DFT results

With PBEsol, with HSE06's band energies, we obtain for MgCd4S5 in I-4 an acoustic phonons' share of the electrons' resistance, to the nearest 5% of 5 %, a momentum relaxation time of electrons of 38 fs, an electron mobility from full matrix elements, along the best axis of 320 cm²/(V s), a size of the Seebeck coefficient with 10¹⁸ electrons per cm³, by that model of 250 μV/K, an electrons' density-of-states mass on HSE06's bands of 0.20 mₑ and an electron mobility in the basal plane, where the crystal is tetragonal, trigonal or hexagonal of 310 cm²/(V s).
With PBEsol, with HSE06's band energies, we obtain for Ag2BeSnS4 in I-4, tetragonal (carriers: electrons) an acoustic phonons' share of the electrons' resistance, to the nearest 5% of 5 % and an electrons' density-of-states mass on HSE06's bands of 0.23 mₑ.